{"compound": "Hg2Cd5S7", "space_group": "I-4m2", "method": "PBEsol", "remark": "without LO-TO splitting", "highest-frequency Γ mode without LO–TO splitting [cm-1]": 286}
{"compound": "SrBaSb", "space_group": "I4/mmm", "method": "PET-MAD-S 1.6 (machine-learned potential)", "remark": "without LO-TO splitting", "highest-frequency Γ mode without LO–TO splitting [cm-1]": 126}
{"compound": "Cr4PtPd2Ni3", "space_group": "P4mm", "method": "PBEsol", "remark": "not the ground state; without LO-TO splitting", "highest-frequency Γ mode without LO–TO splitting [cm-1]": 286}
{"compound": "Cu2CoAl4", "space_group": "P4/mmm", "method": "PBEsol", "remark": "without LO-TO splitting", "highest-frequency Γ mode without LO–TO splitting [cm-1]": 355}
{"compound": "PdCuGa2", "space_group": "P4/mmm", "method": "HSE06", "remark": "without LO-TO splitting", "highest-frequency Γ mode without LO–TO splitting [cm-1]": 199}
{"compound": "HgCdSeTe", "space_group": "R3m", "system": "on the lattice of HgMgSeTe", "method": "r²SCAN", "remark": "without LO-TO splitting", "highest-frequency Γ mode without LO–TO splitting [cm-1]": 183}
{"compound": "Pb4SnS3Se2", "space_group": "I4/mmm", "method": "PET-MAD-S 1.6 (machine-learned potential)", "remark": "without LO-TO splitting", "highest-frequency Γ mode without LO–TO splitting [cm-1]": 222}
{"compound": "C6F8O4", "space_group": "P-1", "system": "at 1.5 GPa", "method": "HSE06+D3(BJ)", "remark": "without LO-TO splitting", "highest-frequency Γ mode without LO–TO splitting [cm-1]": 1868}
{"compound": "Rb2KHg3Bi2", "space_group": "R-3m", "method": "MACE-MPA-0 (machine-learned potential)", "remark": "without LO-TO splitting", "highest-frequency Γ mode without LO–TO splitting [cm-1]": 93}
{"compound": "CsTlMg2Sb2", "space_group": "P-3m1", "method": "r²SCAN", "remark": "without LO-TO splitting", "highest-frequency Γ mode without LO–TO splitting [cm-1]": 198}
{"compound": "Fe4Ni2GaPb", "space_group": "P-4m2", "method": "SevenNet-l3i5 (machine-learned potential)", "remark": "without LO-TO splitting", "highest-frequency Γ mode without LO–TO splitting [cm-1]": 263}
{"compound": "Cr3Ni2", "space_group": "P4/mmm", "method": "LDA", "remark": "doubtful: it relaxed to a cell whose proportions differ from the given one's by over 8%; without LO-TO splitting", "highest-frequency Γ mode without LO–TO splitting [cm-1]": 314}